First-principles data

| formula | space group | system | functional | remark | result |
|---|---|---|---|---|---|
| N(CH3)2* → CH3NCH2* + H* on Al-terminated Al3Ta(110) with 17.2 Al/nm² preadsorbed | - | surface cell area 1.4 nm² | RPBE//rev-vdW-DF2 | the barrier may be too high, as the path starts above the reactants' lowest state; the saddle has no imaginary mode on a rigid slab | transition-state energy relative to the adsorbed reactant 1.62 eV; change in apparent activation energy relative to the clean surface, both measured from the gas phase 0.43 eV |
| Os2Al3 | I4/mmm | freestanding 2.2-nm-thick (110)-oriented thin film, thickness of 10 atomic planes | r²SCAN | not checked against measurements | excess energy with respect to bulk at 0 K 0.184 eV atom⁻¹; surface excess energy based on nominal area at 0 K 2.36 J m-2 |
| hydroxylated monoclinic HfO2(-111) slab carrying 2.3 bridging and 2.3 terminal OH groups per square nanometer | - | band of the bend of OH bonded to two Hf (the higher in wavenumber of 2 such; one mode per cell) at the reacting site before the step O-HfCl3* + H2O → O-HfCl2(OH)* + HCl (earlier: HfCl4 binds at O-H and loses Cl as HCl), cell area 1.3 nm² | r²SCAN+rVV10 | not checked against measurements | I_IR per cell (E ⊥ surface) 73 km/mol |
| amorphous indium-gallium oxide (2:1 In:Ga) | - | O atom (neighbours Ga at 1.91 Å (which has 5 O), In at 2.06 Å (6 O), In at 2.14 Å (6 O)), defect-free quenched configuration #7, spectral broadening 1 eV, measured ZnO peak used as the energy calibration standard | r²SCAN with half a core hole | not checked against measurements; a learned potential made the glass | O K-edge XAS peak cross-section (1st of 3 peaks) 1.00 Mb; O K-edge absorption cross section at the 2nd of 3 peaks 0.90 Mb; O K-edge XANES peak cross-section (peak 3 of 3) 0.93 Mb |
| P42/nmc tetragonal ZrO2 containing 3.12% germanium and 3.12% cerium on the metal sites | - | no applied stress, one SQS realization with cell contents Zr30GeCeO64 | DFT-LDA | the same calculation in r2SCAN+rVV10 missed its lab check | E − E_Pca2_1 -28.6 meV per formula unit |
| amorphous indium gallium zinc oxide with an atomic ratio of In:Ga:Zn = 1:3:2 | - | O atom (bonded to 1 In, 1 Ga and 1 Zn; to 1 In and 2 Zn without the defect; 3.52 Å from the defect) at interstitial H (charge -1; as a hydroxyl; nearest metals Zn at 2.3 Å, Zn at 2.4 Å, Ga at 2.6 Å, In at 2.6 Å and In at 3.0 Å) | HSE06 on r²SCAN geometries | such values missed their lab check; a learned potential made the glass; metals trap two of the electrons, and in HSE06 such forms are almost never as stable as charge +1 | ¹⁷O QCC (C_Q) 3.70 MHz |
| the reaction O2* → 2 O* on Ru(10-15) precovered with 0.6 cymene per nm² | - | 1.69 nm² cell, cymene: p-cymene | harmonic transition-state theory on rev-vdW-DF2 | this method missed its lab check on clean surfaces' barriers; an adsorbed state may be short-lived; it may split as it lands; the search may have missed a lower arrangement of the layer | log10(k_1/s⁻¹), forward step, T = 200 °C 11.1; log10(k_1/s⁻¹), forward step, T = 300 °C 11.5; log10(k_1/s⁻¹), forward step, T = 400 °C 11.7 |
| amorphous indium gallium zinc oxide with an atomic ratio of In:Ga:Zn = 1:1:2 | - | O atom (neighbours Ga at 1.89 Å (which has 4 O), Zn at 2.00 Å (4 O), In at 2.10 Å (5 O), Ga at 2.20 Å (3 O); 3.98 Å from the defect) at an O vacancy holding one H (charge 0; as H on metal; the missing O was bonded to 1 In, 1 Ga and 1 Zn; nearest metals In at 2.0 Å, Zn at 2.2 Å, Ga at 2.4 Å, Zn at 3.1 Å and Zn at 3.2 Å) | HSE06 on r²SCAN geometries | not checked against measurements; a learned potential made the glass; it may ionize in a larger cell; this form is never the stable one in HSE06 | contact hyperfine parameter for O-17 -61.5 MHz; smallest-magnitude principal value of the ¹⁷O hyperfine tensor -54.4 MHz; intermediate-magnitude principal value of the ¹⁷O hyperfine tensor -54.7 MHz; oxygen-17 principal hyperfine parameter A of largest magnitude -75.5 MHz |
| dangling bond on a silicon atom with two Si and one O nearest neighbors, in the vicinity of the HfSiO4/Si(001) interface | - | 0.7 Å into the Si from interface 1, the upper (001) face of Si against HfSiO4, total charge 0, reaction: Si-H + H′2 → Si-H′ + HH′ | RPBE | one path at one site in one model; the products have a lower arrangement; the same calculation in HSE06 missed its lab check | final-state energy relative to the isolated neutral passivated site and gas-phase H2 0.73 eV |
| interstitial Ir in amorphous Zr2Al2O7 | - | q = +2, E_F = E_g/2 above the VBM, average of the lowest-energy sites of all cells | HSE06 on r²SCAN geometries | not checked against measurements; a learned potential made the glass | solution energy (atomic Ir reference) -3.49 eV |
| Pd at the Ru(0001)/TiN(111) coincidence interface with N-terminated TiN | - | solute on the most open Ru site, one per 1.01 nm², 16:13 cell match, 13.9° rotation, TiN strain 0.3% and 0.3% | r²SCAN | not checked against measurements; an idealized interface, with no sites tried inside the TiN | impurity segregation energy with respect to the substitutional position in bulk Ru (negative = attractive) -0.16 eV |
| alpha-cristobalite SiO2 (101) surface carrying 4.9 × 10¹⁴ single silanols/cm² | - | band of the skeletal bend at CH bonded to two C and Ru (mixed with the bend of CH bonded to two C and Ru; skeletal bend at Ru bonded to five C and two O; the higher in wavenumber of 2 such; one mode per cell) at the reacting site before the step O-Ru(C5H5)* + H2O + H2O → O-Ru(OH)* + CpH + H2O (earlier: RuCp2 binds at O-H and loses Cp as CpH), cell area 1.6 nm² | GGA-PBEsol | such values missed their lab check in r2SCAN+rVV10 | harm. freq. 795 cm⁻¹ |
| alpha-Al2O3 | R-3c | Zn on Al's site next to a vacancy of Al, charge -2, spin 1, about C1 symmetry, nucleus: Al with 6 O at 1.83 to 1.96 Å, 4.66 Å from the atom with the most spin | HSE | - | ²⁷Al C_Q -2.75 MHz; EFG asymmetry parameter η 0.52; Voronoi atomic spin population ρ -0.004 electrons; s-orbital spin population in the atom's PAW sphere -0.002 electrons; p-projected spin magnetization within the atom's PAW sphere -0.004 electrons |
| polar orthorhombic (Pca21) Hf0.5Zr0.5O2 with La on 12.5% of the cation sites and compensating vacancies on 3.12% of the O sites | - | (001) film at 0% biaxial strain, one quasi-random Hf14Zr14La4O62 cell, uniform polarization reversal with oxygen crossing the cation planes, through Pbcm | HSE06 on r²SCAN+rVV10 geometries | not checked against measurements; includes an atom's hop to another site | ferroelectric switching barrier 195.5 meV per formula unit |
| amorphous form of InGaZnO4 | - | O atom (bonded to 1 In, 1 Ga and 1 Zn; 2.52 Å from the defect) at an O vacancy holding one H (charge -1; as H on metal; the missing O was bonded to 2 Ga and 1 Zn; nearest metals Ga at 1.4 Å, Zn at 1.9 Å, Ga at 2.3 Å, Ga at 3.0 Å and Zn at 3.4 Å) | HSE06 on r²SCAN geometries | such values missed their lab check; a learned potential made the glass; it may ionize in a larger cell; metals trap two of the electrons, and in HSE06 such forms are almost never as stable as charge +1 | ¹⁷O QCC (C_Q) 4.76 MHz |
| β-Si3N4(0001) terminated with 6.0 NH2 and 6.0 NH groups per nm² | - | reaction N-Ta(NtBu)(NEt2)2* + NH3 + NH3 → N-Ta(NtBu)(NH2)(NEt2)* + HNEt2 + NH3 (co-reactant's ligand exchange; following N-H* + Ta(NtBu)(NEt2)3 → N-Ta(NtBu)(NEt2)2* + HNEt2; the grafted Ta is bonded to one NH of the surface), 1.50 nm² supercell | r²SCAN+rVV10 | not checked against measurements | pre-reaction co-adsorption energy of both molecules, negative if bound -0.85 eV; overall reaction energy ΔE (isolated reactants → isolated products) 0.24 eV; E(separated products) − E(separated reactants) at the best site found 0.15 eV; energy change on going from infinitely separated reactants to surface-bound products, before any desorb -0.27 eV; product desorption energy, both gaseous products 0.51 eV |
| CO* → C* + O* over Ni–Si-terminated NiSi(111) bearing 8.6 CO per nm² | - | surface cell area 1.16 nm² | rev-vdW-DF2 | the barrier may be far too high, as the path may not begin at the reactant's lowest pose; the surface itself rearranges; the layer rearranges into a higher form than its reference, and a lower one may exist | transition-state C–O bond length for the bond being broken 2.18 angstrom; abs(ν_imag) at the TS, rigid slab 264 cm⁻¹; q_ads(TS), net Bader charge -2.80 e; E_ZPE(TS) − E_ZPE(IS) -0.06 eV |
| clean GaAs(001)-β2(2×4) | - | neutral Te atom on As's site, 2.55 nm² cell | RPBE//r²SCAN+rVV10 | r2SCAN+rVV10 missed its lab check; the reference has a trapped carrier, so it depends on that one's depth | ΔE_seg(7→1), negative = favourable -0.75 eV; segregation energy from the seventh atomic layer to the third atomic layer (a fourfold site) (negative if favourable) -0.29 eV; segregation energy from the seventh atomic layer to the third atomic layer (a threefold site next to one anion) (negative if favourable) -0.59 eV; energy change on moving the atom from the seventh to the fifth atomic layer, negative if favourable -0.21 eV |
| amorphous gallium-zinc oxide (1:2 Ga:Zn) | - | O atom (bonded to 4 Zn; 3.85 Å from the defect) at an O vacancy (charge 0; the missing O was bonded to 2 Ga and 2 Zn; nearest metals Ga at 1.5 Å, Zn at 1.5 Å, Ga at 1.9 Å, Zn at 2.9 Å and Ga at 3.5 Å) | HSE06 on r²SCAN geometries | such values missed their lab check; a learned potential made the glass; the sign means little, as η is near 1 | ¹⁷O QCC (C_Q) 1.37 MHz |
| molybdenum | Im-3m | interstitial B paired with interstitial H, periodic simulation cell of 108 sites | PBEsol on rescaled r²SCAN geometries | not checked against measurements; only an order of magnitude, with no vibrational entropy | log10 of the equilibrium association constant K = [XY]/([X][Y]) in dilute solution at 100 °C (pair and free-solute concentrations per host atom) 1.9; log10 of the equilibrium association constant K = [XY]/([X][Y]) in dilute solution at 400 °C (pair and free-solute concentrations per host atom) 1.4 |
| reaction Ir(CH2CHCHCH2)(Cp)* → Ir(CH2CHCHCH)(Cp)* + H* on Ir(100) | - | - | optB88-vdW//rev-vdW-DF2 | the same calculation in rev-vdW-DF2 missed its lab check | transition-state energy relative to the adsorbed reactant 1.23 eV; E_TS − E(gas-phase reactant) -0.20 eV |
| t-phase (P42/nmc) Hf0.5Zr0.5O2 with La and Ti dopants on 12.5% and 6.25% of the cation sites and compensating vacancies on 3.12% of the O sublattice | - | no applied stress, one SQS realization with cell contents Hf13Zr13La4Ti2O62 | r²SCAN+rVV10 | the tetragonal cell is distorted, and is tetragonal only on average | ⟨Z*⟩ of La 4.24 e; ⟨Z*⟩ of Hf 5.22 e; ⟨Z*⟩ of Zr 5.38 e; ⟨Z*⟩ of Ti 5.12 e; ⟨Z*⟩ of O -2.66 e |
| GaN(10-10), with one F on each top Ga and one H on each top N | - | Mo atom (in Cl2MoO2; bonded to 2 O and 2 Cl, and to 2 F of the surface) of reacted MoO2Cl2 (turned into Cl2FMoO2 (with F from the slab, on F and Ga)), adsorption density 1.01 nm⁻² | r²SCAN+rVV10 | other products may be lower | shortest Mo–O bond length 1.65 angstrom; largest bond length d(Mo–O) 1.83 angstrom; Mo–Cl bond length 2.36 angstrom; minimum adsorbate–substrate bond length d(Mo–F) 1.85 angstrom; maximum Mo–F bond distance to the substrate 2.47 angstrom; perpendicular height above the outermost heavy atom of the adsorbate-free substrate 1.6 angstrom |
| amorphous indium-gallium oxide (1:5 In:Ga) | - | Ga atom (bonded to 5 O; 3.04 Å from the defect) at interstitial H (charge +1; as a hydroxyl; nearest metals Ga at 2.4 Å, Ga at 2.5 Å, Ga at 2.6 Å, Ga at 3.0 Å and Ga at 3.4 Å) | LAK on r²SCAN geometries | such values missed their lab check; a learned potential made the glass | C_Q (e²qQ/h) of ⁷¹Ga 15.9 MHz |
| hafnium nitride | Fm-3m | vacancy-mediated K diffusion, occupying the Hf lattice site, associated with a missing Hf atom | r²SCAN | not checked against measurements; activation energies built on it missed their lab check | activation energy for migration in three dimensions 4.45 eV; highest saddle-point energy for solute jumps, relative to the most stable solute–vacancy pair 2.87 eV |
| OsAl | Pm-3m | free-standing 2.97 nm thick (110) film, 14 atomic layers, 300 K, current along [1-10] | RPBE on rescaled r²SCAN geometries | not checked against measurements | ballistic-limit G/W (chemical potential shift Δμ = -0.2 eV) 38.3 G₀/nm; ballistic-limit G/W (chemical potential shift Δμ = -0.1 eV) 37.7 G₀/nm; ballistic-limit G/W (chemical potential shift Δμ = +0.1 eV) 35.2 G₀/nm; ballistic-limit G/W (chemical potential shift Δμ = +0.2 eV) 32.2 G₀/nm |
| germanium at the coincidence-lattice interface between Mo(110) and bcc Ta(110) | - | 1 solute per 0.63 nm², 9:8 surface unit cell match, twist angle 19.5°, Ta strain 1.1% and 1.1% | GGA-PBEsol | the same calculation in r2SCAN missed its lab check; an idealized interface, with no sites tried inside the Ta; an atom of the conductor has entered the other material | Rice-Wang embrittlement energy per solute atom, signed negative for embrittlers and positive for cohesion enhancers, solute ending up on the Ta fracture surface -1.22 eV |
| an extra Ru atom in amorphous TiSi2O6 | - | charge 0, mean over cells | HSE06 on r²SCAN geometries | not checked against measurements; a learned potential made the glass; an electronic state is unsure; charge or spin leaves the guest in some cells; a saddle is unconfirmed; a lower path may be missing | barrier to diffuse 10 Å from its lowest-energy site 1.71 eV |
| gas-phase oxidative addition CuCp + HCl → CuHCpCl | - | - | ωB97X-D3(BJ) | a species has a lower, rearranged form; the path may end in a higher isomer of the product; a species is a high-lying triplet, not what would really form | q_Hirshfeld(Cu) in the product 0.42 e |
| clean W(110) | - | band of the skeletal bend at C bonded to O, Ru and two W (mixed with the symmetric Ru-C stretch of CH2 bonded to C and Ru; 2 modes per cell) at the reacting site after the step Ru(dmbd)(CO)3 → Ru(dmbd)(CO)2* + CO* (dmbd = 2,3-dimethylbutadiene), cell area 1.1 nm² | rev-vdW-DF2 | not checked against measurements; the product may have lower forms | I_IR per cell (E ⊥ surface) 3.2 km/mol |
| germanium | - | I_Ge defect | r²SCAN | - | r_min(I–Ge), charge state q = -1 2.73 angstrom; Δr(I) from the lattice site, q = -1 1.02 angstrom |
| Ru2Al3 | I4/mmm | antisite disorder, long-range order parameter 0.90, where 1 is ordered and 0 random, begun with parallel moments | r²SCAN on PBEsol geometries | some moments ended antiparallel, which may not be the lowest order; this functional tends to overestimate metals' moments; relaxed without spin | site-averaged absolute magnetic moment 0.02 Bohr magnetons; highest absolute value of the atom-resolved magnetic moments m_i 1.58 Bohr magnetons |